Simulation summary

gaseous ScCp2Me was studied in PBE0-D3(BJ), where its minimum Sc-C distance from the central atom to a ligand equals 2.224 Å, its maximum Sc-C distance between the central atom and its ligands equals 2.473 Å, its intrinsic atomic orbital charge on the central Sc equals 1.34 e and its net Bader charge on the Sc center equals 1.83 e.
Within PBE0-D3(BJ), gaseous [Sc(iPr)3]2 is found to have a minimum Sc-C distance from the central atom to a ligand of 2.208 Å, a maximum Sc-C distance between the central atom and its ligands of 2.381 Å, an intrinsic atomic orbital charge on the central Sc of 1.23 e, a net Bader charge on the Sc center of 1.83 e and a spacing between the two central atoms of 3.073 Å.